Ir impurity at the bcc-Mo Σ13(510)[001] STGB, area per solute atom of 0.76 nm² by RPBE (remark: only its sign in r2SCAN was checked against measurements) → Rice-Wang change in the work of separation per solute atom (negative if embrittling) (solute at its most stable site on either fracture surface) -0.49 eV
Hf at the Σ13 (320)[001] symmetric tilt grain boundary in fcc Cu, one solute atom per 0.69 nm² by GGA-PBEsol (remark: only its sign in r2SCAN was checked against measurements) → Rice-Wang change in the work of separation per solute atom (negative if embrittling) (solute left where the cleavage finds it) 1.08 eV
In at the (10-13)[1-210] symmetric tilt grain boundary in hcp Ru, one solute atom per 0.67 nm² by GGA-PBEsol (remark: only its sign in r2SCAN was checked against measurements) → Rice-Wang change in the work of separation per solute atom (negative if embrittling) (solute left where the cleavage finds it) -1.99 eV